Simulation summary

Formula  Space group  Theory  High-frequency dielectric constant  Lowest zone-center optical phonon frequency [cm-1]  Highest optical phonon frequency for q → 0 including the nonanalytic term [cm-1]
cesium sodium lutetium fluoride CsNa2LuF6  #4  r2SCAN  2.03  42  489